{"compound": "Al3B5N5P3", "space_group": "Cm", "system": "neutral B vacancy (site 1 of 5), 32-atom cell, from the pure elements", "method": "vdW-DF2", "remark": "doubtful: it includes the strain energy of another functional's geometry", "defect formation energy [eV]": 4.06}
{"compound": "Zn3Cd2MgSe6", "space_group": "P3m1, #156", "system": "neutral V_{Cd} (site 2 of 2), 36-atom cell, from the pure elements", "method": "r²SCAN", "defect formation energy [eV]": 3.55}
{"compound": "Ni5PdPtFe", "space_group": "P4/mmm, #123", "system": "neutral Fe_{Pt}, 32-atom cell, from the pure elements", "method": "r²SCAN", "defect formation energy [eV]": -0.20}
{"compound": "CuPt3Sc2Si4", "space_group": "P-4m2, #115", "system": "neutral Sc_{Pt} (5-fold site), 40-atom cell, from the pure elements", "method": "HSE", "remark": "doubtful: it includes the strain energy of another functional's geometry", "defect formation energy [eV]": 3.41}
{"compound": "TaNi6In", "space_group": "P4/mmm", "system": "neutral Ni vacancy (next to 4 In and 8 Ni), 32-atom cell, from the pure elements", "method": "PET-OMat-S (machine-learned potential)", "defect formation energy [eV]": 0.86}
{"compound": "AuNaGe", "space_group": "Imm2, #44", "system": "neutral V_{Au}, 24-atom cell, from the pure elements", "method": "PET-OMat-S (machine-learned potential)", "defect formation energy [eV]": 1.15}
{"compound": "ZnY8Te4Se3", "space_group": "R-3m, #166", "system": "neutral Te_{Y} (next to 3 Se and 3 Te), 32-atom cell, from the pure elements", "method": "HSE", "remark": "doubtful: it includes the strain energy of another functional's geometry", "defect formation energy [eV]": 1.86}
{"compound": "AlYO3", "space_group": "R-3c, #167", "system": "neutral V_{Al}, 40-atom cell, from the pure elements", "method": "r²SCAN", "defect formation energy [eV]": 13.32}
{"compound": "MgGeNb2O8", "space_group": "Cm, #8", "system": "neutral Mg_{i}, 36-atom cell, from the pure elements", "method": "HSE", "defect formation energy [eV]": -0.12}
{"compound": "PdTl2ClBr3", "space_group": "Amm2, #38", "system": "neutral Cl_{Tl}, 28-atom cell, from the pure elements", "method": "SCAN", "remark": "doubtful: it includes the strain energy of another functional's geometry", "defect formation energy [eV]": 2.69}
{"compound": "NiIr6Ru", "space_group": "P4/mmm, #123", "system": "neutral Ru_{Ni}, 32-atom cell, from the pure elements", "method": "GGA-PBEsol", "defect formation energy [eV]": -0.36}
{"compound": "SrCu3", "space_group": "C2/m", "system": "neutral Cu vacancy (site 4 of 4), 36-atom cell, Sr-rich", "method": "GGA-PBEsol", "defect formation energy [eV]": 0.89}